Simulation summary

Task: estimate the HSE06 result for Cu on Ge's site in diamond-cubic Ge [Fd-3m] (at the measured lattice, charge -2, spin 1/2, about Cs symmetry, nucleus: Cu with 4 Ge at 2.30 to 2.35 Å, part of the defect, 2.35 Å from the atom with the most spin) (remark: not checked against measurements; probably depends on the cell's size; sensitive to the k-mesh).
Answer: ⁶³Cu quadrupole coupling constant CQ -36.5 MHz and quadrupolar asymmetry parameter ηQ 0.06

Q: What does RPBE//rev-vdW-DF2 give for AlCl3(ads) → AlCl2(ads) + Cl(ads) on Me-amd-precovered (3.0 nm⁻²) Al/Ni-terminated NiAl(110) (1.64 nm² cell, Me-amd: N,N'-dimethylacetamidinate) (remark: the clean surface's cell may differ in width)?
A: The change in transition-state energy from the clean surface, with both energies relative to the gas is 2.54 eV.

Q: What does r2SCAN+rVV10//rev-vdW-DF2 give for atomic H adsorbed on Si-terminated MnP-type RhSi(011) (axes b < a < c) precovered with 4.4 CH2CHCH2 per nm² (1.58 nm² cell) (remark: the same calculation in rev-vdW-DF2 missed its lab check on clean surfaces)?
A: The formation energy referenced to gas-phase H2 is -0.52 eV and the shift in adsorption energy vs. the clean surface (positive if weaker) is -0.15 eV.

Q: What does HSE06 on r2SCAN geometries give for a Zn atom (bonded to 4 O; 3.04 Å from the defect) at interstitial H (charge +1; as a hydroxyl; nearest metals Ga at 2.4 Å, Zn at 2.5 Å, In at 2.9 Å, Zn at 3.0 Å and Ga at 3.3 Å) in a-InGaZnO4 model prepared by cooling at 3 K/ps (remark: such values missed their lab check; a learned potential made the glass)?
A: The ⁶⁷Zn NQCC (C_Q) is -17.0 MHz.